First-principles data

r2SCAN+U run on LaGdCuTiO6 [P-1] finished: shear modulus = 62 GPa, Young's modulus = 165 GPa
DFT-r2SCAN run on ZnCo2O4 [Fd-3m] finished: shear modulus = 92 GPa, Young's modulus = 243 GPa
r2SCAN+U run on NiTl₂GeO₆ [P2₁/c] finished: shear modulus = 76 GPa, Young's modulus = 199 GPa
r2SCAN+rVV10 run on MgSi2P2Cl2 [R-3m] finished: shear modulus = 21 GPa, Young's modulus = 52 GPa
r2SCAN+D4 run on ZrI2 [P63/mmc] finished: shear modulus = 18 GPa, Young's modulus = 43 GPa
DFT-r2SCAN run on VAlBa₄O₈ [Pc] finished: shear modulus = 33 GPa, Young's modulus = 84 GPa
DFT-r2SCAN run on TaLuPb₂O₆ [R3] finished: shear modulus = 47 GPa, Young's modulus = 123 GPa
r2SCAN+rVV10 run on Mn₃Sb₂S₆ [Cmc2₁] finished: shear modulus = 21 GPa, Young's modulus = 53 GPa